A neutral Zr vacancy (13-fold site) in Zr4RuPd (P4/mmm) (24-atom cell) was studied in GGA-PBEsol, where its N(E) within ~0.4 eV of E_F equals 0.996 states/eV per atom.
A neutral Al vacancy defect (site 1 of 6) in monoclinic Al3NAsSb (Cm) (36-atom host supercell) was studied in vdW-DF2, where its N(E) within ~0.4 eV of E_F equals 0.185 states/eV per atom.
rhombohedral RuCu3O6 (R-3) was studied in DFT-LDA, where its N(E) within ~0.4 eV of E_F equals 0.668 states/eV per atom, its spin polarization near the Fermi level equals 4.32 % and its largest atomic spin magnetic moment equals 0.573 μB.
Within r2SCAN meta-GGA, Si-site Mg in trigonal Co2AlSi2 (P-3m1) (16.7% Mg substitution) is found to have a N(E) within ~0.4 eV of E_F of 0.526 states/eV per atom.
Within r2SCAN meta-GGA, orthorhombic Sr2ScPt4Zn3 (C222) is found to have a N(E) within ~0.4 eV of E_F of 0.412 states/eV per atom.
monoclinic Sr2CaLaTe4 (P2/m) was studied in BEEF-vdW, where its N(E) within ~0.4 eV of E_F equals 1.075 states/eV per atom.
Within r2SCAN-L, tetragonal V3Pd2 (I4/mmm) is found to have a N(E) within ~0.4 eV of E_F of 0.911 states/eV per atom.
Vanadium-site Mn (site 2 of 7) in orthorhombic V15Co (Cmmm) (6.67% Mn substitution) was studied in SOGGA, where its N(E) within ~0.4 eV of E_F equals 1.326 states/eV per atom.
A neutral C vacancy defect (site 8 of 9) in monoclinic Ge5Si2C9 (Pm) (32-atom host supercell) was studied in GGA-PBEsol, where its N(E) within ~0.4 eV of E_F equals 0.194 states/eV per atom.
Ba2La4Sb3O2 (I4/mmm) was studied in GGA-PBEsol, where its N(E) within ~0.4 eV of E_F equals 0.455 states/eV per atom.
orthorhombic CaIr2Sn2 (Cmme) was studied in HSE06 hybrid DFT, where its N(E) within ~0.4 eV of E_F equals 0.377 states/eV per atom.
tetragonal NiCu8 (I4/mmm) was studied in GGA-PBEsol, where its N(E) within ~0.4 eV of E_F equals 0.360 states/eV per atom.
Within GGA-PBEsol, TaNbWCo9 (Amm2) is found to have a N(E) within ~0.4 eV of E_F of 0.943 states/eV per atom.
A neutral C vacancy defect (site 4 of 4) in trigonal Nb2MoAlC2 (P3m1) (48-atom host supercell) was studied in r2SCAN+SOC, where its N(E) within ~0.4 eV of E_F equals 0.392 states/eV per atom.
trigonal Ti5MoC4Si2 (P3m1) was studied in HISS, where its N(E) within ~0.4 eV of E_F equals 0.220 states/eV per atom.
Within DFT-LDA, P substituting for S (next to 3 Ti) in TiMoS2Se2 (P3m1) (1 in 8) is found to have a N(E) within ~0.4 eV of E_F of 0.287 states/eV per atom.